Calculated properties

Negative charge carriers (e⁻) in SrYAuSe₃ in P2₁/m was studied in HSE06 + spin-orbit coupling, where its thermoelectric power at 600 K and a carrier density of 1e+18 cm⁻³ equals -524 μV K⁻¹, its thermoelectric power at 600 K and a carrier density of 1e+19 cm⁻³ equals -328 μV K⁻¹ and its thermoelectric power at 600 K and a carrier density of 1e+20 cm⁻³ equals -140 μV K⁻¹. Within r2SCAN + spin-orbit coupling, Ag₂Ga₂Te₃S in C2 (remark: The undoped crystal's own electrons and holes change the coefficient by 10 μV/K or more up to 10¹⁸ per cm³ at 900 K, and the second set's often at heavier doping and lower temperature too. Those values hang on the gap, and on giving electrons and holes the same relaxation time. r2SCAN usually makes a gap too narrow. HSE06 gives these bands a gap of 1.32 eV) is found to have a conductivity-to-relaxation-time ratio (undoped, most conductive direction, 600 K) of 0.00072 ×10¹⁸ per Ω m s, a conductivity-to-relaxation-time ratio (undoped, most conductive direction, 900 K) of 0.024 ×10¹⁸ per Ω m s, a second-largest principal value of intrinsic σ/τ at 600 K of 0.00062 ×10¹⁸ per Ω m s, a second-largest principal value of intrinsic σ/τ at 900 K of 0.020 ×10¹⁸ per Ω m s, a σ3/τ (undoped, 600 K) of 0.00058 ×10¹⁸ per Ω m s and a σ3/τ (undoped, 900 K) of 0.019 ×10¹⁸ per Ω m s. Electrons in CaSi2O5 in P-1 was studied in r2SCAN + spin-orbit coupling, where its thermoelectric power at 600 K and a carrier density of 1e+18 cm⁻³ equals -486 μV K⁻¹, its thermoelectric power at 600 K and a carrier density of 1e+19 cm⁻³ equals -291 μV K⁻¹ and its thermoelectric power at 600 K and a carrier density of 1e+20 cm⁻³ equals -119 μV K⁻¹. Within DFT-r2SCAN, Sr2YNbO6 in P21/c is found to have an rms displacement u_rms of Sr along [100] at T = 298 K of 0.086 angstrom, a u_rms(Sr) along b at 298 K of 0.089 angstrom, an rms thermal displacement of Sr atoms parallel to c at 298 K of 0.088 angstrom, an rms displacement u_rms of Y along [100] at T = 298 K of 0.064 angstrom, a u_rms(Y) along b at 298 K of 0.063 angstrom and an rms thermal displacement of Y atoms parallel to c at 298 K of 0.065 angstrom. CaCoSi₂O₆ pyroxene was studied in r2SCAN+U, where its rms displacement u_rms of Ca along [100] at T = 298 K equals 0.102 angstrom, its u_rms(Ca) along b at 298 K equals 0.077 angstrom, its rms thermal displacement of Ca atoms parallel to c at 298 K equals 0.085 angstrom, its rms displacement u_rms of Co along [100] at T = 298 K equals 0.074 angstrom, its u_rms(Co) along b at 298 K equals 0.070 angstrom and its rms thermal displacement of Co atoms parallel to c at 298 K equals 0.066 angstrom. Sc₅Sb₄S in I4/mmm was studied in DFT-r2SCAN, where its nearest-neighbour Sc–S distance equals 2.62 angstrom and its nearest-neighbour Sc–Sb distance equals 2.83 angstrom. Within DFT-r2SCAN, CdVO₃Cl in Pnma (300 K) is found to have a median free path of the heat carriers of 3.4 nm, a v_median of heat-carrying phonons of 2.2 km/s and a median lifetime of heat-carrying phonons of 2.4 ps. Within DFT-r2SCAN, TiV₂Se₄ in C2/m (300 K) is found to have a median free path of the heat carriers of 33 nm, a v_median of heat-carrying phonons of 2.5 km/s and a median lifetime of heat-carrying phonons of 12 ps.